First-principles data

compound  symmetry  system  method  remark  result
NaMgSi3N5  P21  -  DFT-r2SCAN  -  enthalpy of formation -1.20 eV/atom
Mg3BN3  P63/mmc  -  derived from diffusion Monte Carlo on cohesion (with LDA's fixed nodes) and from the RPA on formation and cohesion (on r²SCAN's orbitals)  -  RPA underestimate of E_coh 0.21 eV/atom
LiFe₂Ga₄  #123  (101) slab  DFT-r2SCAN  -  workfunction 3.77 eV
Ti₂CO  #166  -  DFT-r2SCAN  -  shear modulus of elasticity 147 GPa; Young's modulus 366 GPa
Li3WO5H  P-1  -  DFT-r2SCAN  -  net magnetization 0.00 μB per atom
NaNbVI₆  #84  -  DFT-r2SCAN  -  net magnetization 0.56 μB per atom
V₈WGe  #166  -  DFT-r2SCAN  -  K_0 163 GPa
Ca₃Y₇Co₉RuC₁₀  #3  -  DFT-r2SCAN  -  shear modulus of elasticity 62 GPa; Young's modulus 158 GPa
Sr₇Sc₆ZrO₁₈  #148  (32̄1̄2) slab  DFT-r2SCAN  -  surface energy 1.16 J/m2
MgHg7Te8  F-43m  pair: Hg Mg  a learned potential  -  lowest energy to swap two atoms with a machine-learned force field (MLFF-optimized cells, not reoptimized by DFT) -0.03 eV; MLIP energy of the most stable alternative ordering relative to the crystal (smallest cells, or any cell if clearly below the crystal, relaxed with the MLIP but not DFT) -3 meV atom⁻¹
Heusler Co₂VSi  -  -  DFT-r2SCAN  -  net magnetization 0.75 μB per atom
CoTa₂O₇  #2  -  r²SCAN+U+rVV10  -  maximum local magnetic moment 2.95 μB; saturation magnetization 0.00 T
LuNi₃H  #221  -  DFT-r2SCAN  -  net magnetization 0.00 μB per atom
HoGaBr₆  #166  -  r²SCAN+rVV10  -  crystallographic density D_x 3.41 g/cc; decomposition energy ΔE_d (compound minus competing phases) 147 meV atom⁻¹
AlV₂O₄  #91  -  r²SCAN+U  -  K_0 201 GPa
Mg₂WFe  #129  -  DFT-r2SCAN  -  atomic volume 18.2 Å3/atom
Y₃Ni₆N  #11  -  DFT-r2SCAN  the magnetic order is undecided  net magnetization 0.02 μB per atom
Ni₃Mn₂GeO₈  #160  -  r²SCAN+U  -  net magnetization 0.14 μB per atom
silver aluminum oxide  #12  -  DFT-r2SCAN  -  crystallographic density D_x 4.74 g/cc; decomposition energy ΔE_d (compound minus competing phases) 160 meV atom⁻¹; cohesive energy E_c 5.06 eV/atom
K₂SnTe₃  #12  -  DFT-r2SCAN  -  crystallographic density D_x 3.55 g/cc; decomposition energy ΔE_d (compound minus competing phases) 96 meV atom⁻¹; cohesive energy E_c 2.71 eV/atom
Sr₂Bi₃RuO₁₂  #2  -  DFT-HSE06  -  theoretical E_gap 1.29 eV
Co₂CuGe₃  #65  -  DFT-r2SCAN  -  maximum local magnetic moment 0.52 μB; saturation magnetization 0.00 T; unsigned degree of spin polarisation at E_F 0.00 %; energy advantage of parallel spin alignment over the best alternative arrangement -10 meV per magnetic atom
Ti₄O₃N  #221  -  r²SCAN+DMFT at 600 K, paramagnetic  -  ratio of the DMFT effective mass to the band mass 1.48; γ per formula unit (DMFT) 16.1 mJ/(mol K²); largest equal-time local moment ⟨m_z²⟩^(1/2) from dynamical mean-field theory (DMFT) 1.63 μB; largest long-lived local moment of the paramagnet along a single axis from dynamical mean-field theory 0.44 μB; DMFT gap in the paramagnetic phase 0.0 eV
Au₅SbS₄  #4  -  r²SCAN+rVV10  -  theoretical E_gap 1.16 eV
Re₃HSe₄  #63  (110) slab  r²SCAN+rVV10  -  surface energy 0.37 J/m2
CrRuTe₃  #6  -  r²SCAN+rVV10  -  enthalpy of formation -0.36 eV/atom
CrFe₅C₃  #10  -  DFT-PBEsol  -  K_0 250 GPa
BaMgAsF  #166  -  r²SCAN+rVV10  -  net magnetization 0.00 μB per atom
Gd₂RuO₅  #62  bands: pbesol, kelvin: 600  PBEsol+DMFT on the frontier bands at 600 K, paramagnetic  -  theoretical electronic gap of the paramagnetic phase from dynamical mean-field theory applied to the frontier bands 1.7 eV; persistent local magnetic moment along one axis in the paramagnetic state (frontier-band DMFT) 2.2 μB
CuSc₃O₅  #11  -  DFT-r2SCAN  -  enthalpy of formation -3.22 eV/atom
MgCu₂Ag  #99  -  DFT-r2SCAN  -  crystallographic density D_x 7.14 g/cc; decomposition energy ΔE_d (compound minus competing phases) 29 meV atom⁻¹; cohesive energy E_c 3.17 eV/atom; Fermi-level density of states 0.29 per eV per atom
FePdSbO₅  #10  -  r²SCAN+U+rVV10  -  crystallographic density D_x 6.69 g/cc; decomposition energy ΔE_d (compound minus competing phases) 60 meV atom⁻¹